bismuth oxytelluride (I4/mmm), Cl-for-Te substitution, 1 in 5; mBEEF (remark: doubtful: it includes the strain energy of another functional's geometry); energy of substitution -1.2 eV
CoZr2Sc (Pnma); HSE06; calculated VBM–CBM gap 0.0 eV
Sn3Au3CuIn2 (P3m1); PBEsol; density of states within about 0.4 eV of the Fermi energy 0.347 states/eV per atom
4H-ZnS (P63mc), Re substituting for Zn (site 2 of 2), 1 in 16; HSE06 (remark: doubtful); net spin magnetization integrated over the cell 0.500 Bohr magnetons; maximum local spin moment 0.367 Bohr magnetons
ordered Mg0.5Cd0.5S0.75Te0.25 (P3m1), Sb-for-Te substitution, 1 in 4; HSE06 (remark: doubtful); net spin magnetization integrated over the cell 0.000 Bohr magnetons; maximum local spin moment 0.000 Bohr magnetons
PdTiZr (P4/nmm); EAM (force field) (remark: doubtful: it relaxed to a cell whose proportions differ from the given one's by over 8%); modulus of rigidity (Hill average) 27.29 GPa; polycrystalline Young's modulus (Hill) 76.61 GPa; C11 138.6 GPa; C12 129.3 GPa; C13 128.4 GPa; C33 142.2 GPa
CuDyOSe(100) surface (P4/nmm), 3.8 Å film; r²SCAN (remark: not the ground state); calculated VBM–CBM gap 0.0 eV
B2 AlPd (Pm-3m), Sn-for-Pd substitution, 12.5% Sn; r²SCAN; a 3.098 Å; average distance from the impurity site to the 8 nearest atoms 2.788 Å; volumetric strain based on volume per atom 4.570 %
LaV2Si2C (P4/mmm), Pb substituting for Si, 1 in 8; r2SCAN+SOC; density of states within about 0.4 eV of the Fermi energy 0.627 states/eV per atom
In6ReSe7 (P1), middle pair; PBEsol (remark: doubtful: it includes the strain energy of another functional's geometry); energy change ΔE on forming the pair from isolated defects -0.532 eV
InRh2Ba(10-10) surface (P6_3/mmc), 12.0 Å film; PBEsol; density of states within about 0.2 eV of the Fermi energy 0.704 states/eV per atom
VO (P4/nmm), neutral V vacancy, 32-atom cell; r²SCAN (remark: doubtful: the cells may be in different spin or electronic states, so their differences needn't come from the stated change); density of states within about 0.4 eV of the Fermi energy 0.257 states/eV per atom
CoMoP (Pnma), neutral Co monovacancy, 24-atom cell; r²SCAN; average outward movement of the atoms coordinating the defect site -0.051 Å; maximum host-atom displacement 0.112 Å
rock-salt indium monophosphide, Au-for-In substitution, 1 in 27; HSE06 (remark: doubtful: it includes the strain energy of another functional's geometry); energy of substitution 0.8 eV
Ba2CN2Br2 (C2/m), Te-for-Br substitution, 1 in 8; PBEsol; calculated maximum gap around the Fermi energy 2.961 eV; calculated HOMO-LUMO gap 0.329 eV
ordered Ga0.6Al0.4As0.6Sb0.4 (Cm), Te-for-As substitution (next to 1 Al and 3 Ga), 1 in 9; PET-OMat-S (machine-learned potential); energy of substitution 0.3 eV